Calculated properties

Crystal & Symmetry & Case & Functional & Remark & Result \\
\hline
tantalum hemicarbide & P$\bar{3}$m1, no. 164 & Pd hopping between interstitial positions & DFT-r2SCAN & - & Q$_{Bader}$(Pd), lowest-energy state -1.56 e; magnetic moment of the palladium atom in the minimum-energy configuration 0 Bohr magnetons; relaxation volume Ω$_{rel}$ of the lowest-energy state 19.8 Å³; nearest palladium-tantalum separation in the lowest-energy state 2.31 Å \\
amorphous phase of In-Ga-Zn-O with 1:3:2 cation stoichiometry & - & Zn atom (neighbours O at 1.97, 1.97, 2.01 and 2.10 Å; nearest metal Ga at 3.11 Å; 3.7 Å from the defect) at an O vacancy with one H 3.9 Å away (charge 0; as H on metal; the missing O was bonded to 2 Ga and 1 Zn; the metals nearest to the vacant site are Zn at 1.4 Å, Ga at 1.9 Å, Ga at 2.3 Å, Zn at 3.1 Å and Zn at 3.7 Å) & HSE06 on r2SCAN geometries & not checked against measurements; a learned potential made the glass; the isotropic part lacks core polarization; this form is never the stable one in HSE06 & isotropic ⁶⁷Zn hyperfine coupling constant 11.4 MHz; ⁶⁷Zn HFC tensor principal value of least magnitude 10.5 MHz; ⁶⁷Zn hyperfine tensor eigenvalue of second-largest magnitude 10.6 MHz; ⁶⁷Zn hyperfine principal value (largest in magnitude) 13.0 MHz \\
reaction of NbCl$_2$F$_3$ with HCl to form NbCl$_3$F$_2$ and HF in the gas phase & - & - & transition-state theory with Eckart tunneling on r2SCAN-D4//ωB97X-D3(BJ) & the same calculation in ωB97M-V missed its lab check on rates & log10 k at 100 °C (high-pressure limit, k in cm³ molecule⁻¹ s⁻¹) -16.0; log10 k at 200 °C (high-pressure limit, k in cm³ molecule⁻¹ s⁻¹) -15.4; log10 k at 300 °C (high-pressure limit, k in cm³ molecule⁻¹ s⁻¹) -15.1; log10 k at 400 °C (high-pressure limit, k in cm³ molecule⁻¹ s⁻¹) -14.8 \\
wurtzite AlN & P63mc & Y on Al's site next to interstitial N, charge +2, spin 1/2, about C1 symmetry, nucleus: N with 1 N at 1.19 Å, 2 Al at 1.96 to 2.00 Å and 1 Y at 2.42 Å, part of the defect, 1.19 Å from the atom with the most spin & r2SCAN on HSE06 geometries & - & ¹⁴N nuclear quadrupole coupling constant 2.99 MHz; N↑ − N↓ in the atom's Voronoi cell 0.278 electrons \\
O-site vacancy in 5:1 In:Sb amorphous oxide (cation atomic ratio) & - & 10 electron-trapping sites sampled, Fermi level at the CBM & DFT-HSE06 & a learned potential made the glass; not checked against measurements & sites stable in the +2 charge state, as a share of all sites 90 %; sites stable in the 0 charge state, as a share of all sites 10 % \\
zinc-blende SiGe & F$\bar{4}$3m, no. 216 & W-on-Si substitution, ordered alloy, defect charge 0, spin quantum number 1, close to Td & r2SCAN on HSE06 geometries & - & net spin magnetization summed over all Ge sites 0.07 electrons; net spin magnetization summed over all Si sites 0.24 electrons; net spin magnetization summed over all W sites 1.69 electrons \\
amorphous Ga-Zn oxide (Ga:Zn = 1:1) & - & Ga atom (bonded to 4 O; 3.95 Å from the defect) at an O vacancy holding one H (charge +1; as H on metal; the missing O was bonded to 1 Ga and 2 Zn; nearest metals Ga at 1.7 Å, Zn at 2.0 Å, Zn at 2.2 Å, Zn at 2.9 Å and Zn at 3.8 Å) & LAK on r2SCAN geometries & such values missed their lab check; a learned potential made the glass & C_Q(⁷¹Ga) 13.9 MHz \\
H diffusion along the coincidence interface of Cu(111) with C-terminated 3C-SiC(-1-1-1) & - & matched at 13:9 surface cells, rotated by 13.9°, SiC strained by -1.4% and -1.4% & DFT-PBEsol & the same calculation in r2SCAN missed its lab check; an idealized interface & E$_{seg}$ relative to the most stable bulk Cu site (negative = bound) -0.20 eV \\
clean (111)B surface of InAs with 2×2 reconstruction & - & reaction PH3(g) → PH2* + H* (dissociative adsorption) at two atoms of one trimer (bare As and bare As), 1.92 nm² slab cell & rev-vdW-DF2//r2SCAN+rVV10 & not checked against measurements; other bonds change too & energy of reaction, from isolated reactants to product 1.26 eV \\
C54-type TiSi$_2$(001), clean and reconstructed, after S adsorption at 5.1 nm⁻² & - & reaction 1/2 S2(g) → S(surface), lateral cell area of 1.57 nm² & RPBE//r2SCAN+rVV10 & not checked against measurements; a rebuilt layer, which a real surface needn't reach & coverage-averaged reaction energy, 0 → this coverage -2.26 eV; average reaction energy from 3.8 per nm² to this coverage -2.25 eV \\
short-circuited Ru(0001)/HfO$_2$(001)/Ru(0001) capacitor with a polar Pca2_1 film & - & 8 cation planes thick, hcp Ru strained to fit the film, abrupt single-domain model, polarization counted from cubic fluorite, polarized from bottom to top, with one O moved from the film's outermost layer into the electrode at the bottom interface, one per 79 Å², neutral cell, planes counted from the interface that the polarization points away from & r2SCAN+rVV10 & not checked against measurements; the electrode is strained by up to 6.4%; the moved atom left the layer that it was put in & avg. cation Bader charge, cation plane no. 1 2.52 e; avg. cation Bader charge, cation plane no. 2 2.65 e; avg. cation Bader charge, cation plane no. 3 2.65 e; avg. cation Bader charge, cation plane no. 4 2.65 e; avg. cation Bader charge, cation plane no. 5 2.66 e; avg. cation Bader charge, cation plane no. 6 2.66 e \\
the aqueous cleavage of the Si-N bond of SiF3-N(SiH3)2 (a cluster model of silicon nitride) by water & - & no further explicit waters, etchant at 1 mol/L, associative path & DLPNO-CCSD(T)/CBS//B3LYP-D4 plus ωB97M-V/SMD solvation & this method missed its lab check; ωB97M-V's Si-N barriers are far below those from measured etch rates & Gibbs energy of activation at 25 °C taken as the largest increase from the reactants or any preceding minimum 124.5 kJ mol⁻¹; decadic logarithm of the Eyring–Polanyi rate per bond in s⁻¹ at 25 °C in neat water -9.0 \\
antipolar orthorhombic (Pbca) ZrO2 with Ce on 12.5% of the cation sites & - & clamped to the polar phase's (111) plane at +2% biaxial strain, in its own lowest orientation, one quasi-random Zr28Ce4O64 cell & DFT (LDA) & not checked against measurements & pseudocubic short-axis length 5.102 Å; intermediate pseudocubic lattice parameter 5.124 Å; pseudocubic long-axis length 5.280 Å \\
gaseous HfCp2(OH) & - & name: bis(cyclopentadienyl)(hydroxo)hafnium & G0W0@ωB97X-D3(BJ)//ωB97X-D3(BJ) & not checked against measurements & electron binding energy of occupied level 19, numbered downward from the highest with degenerate levels taken together 39.3 eV \\
Si–H bond cleavage in the silicon cluster model SiH(SiH$_3$)$_2$-H by OH⁻ in aqueous solution & - & microsolvated by 2 extra waters, 1 mol/L etchant, associative route & DLPNO-CCSD(T)/CBS//B3LYP-D4 plus ωB97M-V/SMD solvation & this method missed its lab check; no saddle was found, so a constrained structure stands in for it & ΔG$_{TS2}$ relative to the free reactants (Si-H breaking, T = 25 °C) 63.3 kJ mol⁻¹ \\
migration of the F atom from a deeper site toward the Si-terminated (021) surface of ZrSi$_2$ & - & axes c < a < b, 1.6 F atoms/nm², from its most stable site 2.58 to 5.16 Å deep to that up to 2.58 Å deep & BEEF-vdW + harmonic transition-state theory on rescaled rev-vdW-DF2 geometries and vibrations & not checked against measurements; the saddle leads to a state with a displaced host atom & decimal logarithm of the rate constant k in reciprocal seconds at 200 °C 9.3; decimal logarithm of the rate constant k in reciprocal seconds at 300 °C 9.9; decimal logarithm of the rate constant k in reciprocal seconds at 400 °C 10.4 \\